Q: What does r2SCAN meta-GGA give for the Hg_{Al} defect in α-alumina [R-3c, No. 167] (net spin 1 μB at charge +2 and 2 μB at charge +1) (remark: one charge would lose its carrier to a band; such energies were too low in their lab check)?
A: The vertical optical emission energy, conduction band to defect, charge +2 before capture is 6.44 eV and the vertical excitation energy from the VBM to the defect level, initial charge state +2 is 0.71 eV.

Q: What does ωB97M-V/SMD//B3LYP-D4 with 12 explicit outer waters give for aqueous [TiCl3(H2O)3] (octahedral, doublet)?
A: The sum of IAO charges on the outer-shell water molecules is 0.27 e.

Task: estimate the r²SCAN+rVV10//rev-vdW-DF2 result for the reaction AlH(CH3)2* → AlH(CH3)* + CH3* on the Al/Ni termination of NiAl(110) precovered by Cp at 3.7 per nm² (1.64 nm² cell) (remark: the same calculation in rev-vdW-DF2 missed its lab check on clean surfaces' barriers; the layer rearranges into a higher form than its reference, and a lower one may exist; the barrier may be far too high, as the path may not begin at the reactant's lowest pose).
Answer: transition-state energy relative to the adsorbed reactant 0.37 eV

Q: What does HSE06 ΔSCF on r²SCAN+rVV10 geometries give for a surface O atom (bonded to H and 2 La, and to Zr of the adsorbate; level with the adsorbate-free surface's top heavy atom) beside the adsorbed product of the step O-H* + O-Zr(NEtMe)3* → (O)2Zr(NEtMe)2* + HNEtMe (earlier: Zr(NEtMe)4 binds at O-H and loses NEtMe as HNEtMe) on La2O3(0001) (hexagonal, hydroxylated, 10.0 OH/nm²) (coverage 0.83 per nm²) (remark: its lab check passed, but had no case like this; one of several forms of this termination; the surface is metastable, as it has a lower form; the product may have lower forms; a little less sure, as it converged slowly)?
A: The E_B(O 1s) (adsorbate-free surface E_vac = 0, calibrated to one experimental line) is 534.78 eV.

Task: estimate the HSE06 on r²SCAN geometries result for an In atom (bonded to 5 O; 3.13 Å from the defect) at an O vacancy with two H 4.3 Å away (charge 0; as two H on metals; the missing O was bonded to 4 In; the metals nearest to the vacant site are In at 2.2 Å, In at 2.7 Å, In at 2.7 Å, In at 2.9 Å and Zn at 3.0 Å) in amorphous In-Zn mixed oxide with a molar In-to-Zn ratio of 1:2 (remark: such values missed their lab check, which had only other elements; a learned potential made the glass; includes a lasting rearrangement of the glass).
Answer: ¹¹⁵In nuclear quadrupole coupling constant (C_Q) -332 MHz

Task: estimate the HSE06 hybrid DFT result for N,F-codoped polar orthorhombic Hf0.5Zr0.5O2 (Pca2_1) with N on 3.12% and F on 3.12% of the anion sites (stress-free, one quasi-random Hf16Zr16O60N2F2 cell) (remark: not checked against measurements).
Answer: ε_∞ (mean) 4.58

Q: What does LAK with a full core hole on r²SCAN geometries give for an O atom (neighbours Ga at 1.83 Å (which has 4 O), Ga at 1.85 Å (4 O), In at 2.53 Å (6 O); 2.79 Å from the defect) at an O vacancy (charge +2; the missing O was bonded to 1 In and 3 Ga; nearest metals Ga at 1.8 Å, Ga at 2.3 Å, In at 2.8 Å, Ga at 3.2 Å and Ga at 3.5 Å) in amorphous In-Ga oxide (In:Ga = 1:2) (1 eV broadening, energy scale calibrated to ZnO's measured peak) (remark: such values missed their lab check; a learned potential made the glass)?
A: The onset energy of the oxygen K-edge NEXAFS spectrum at the 0.25 Mb level is 531.90 eV, the centre of gravity of the oxygen K-edge X-ray absorption spectrum over 528–548 eV is 538.32 eV, the X-ray absorption peak energy E_p (O K edge, 1st of 2 peaks) is 533.7 eV and the O K-edge absorption peak energy (2nd of 2 peaks) is 535.6 eV.

Q: What does r2SCAN meta-GGA give for chromium at the coincidence-lattice interface of ruthenium (0001) with the nitrogen-terminated (111) face of TiN (one solute atom per 1.01 nm², matched at 16:13 surface cells, rotated by 13.9°, TiN strained by 0.3% and 0.3%) (remark: this method missed its lab check; an idealized interface, with no sites tried inside the TiN)?
A: The free-surface minus interface segregation energy per solute atom (Rice-Wang, negative = embrittling), with the solute on the Ru fracture surface is 0.65 eV and the W_sep(segregated) − W_sep(clean), solute on the Ru free surface is 0.10 J/m^2.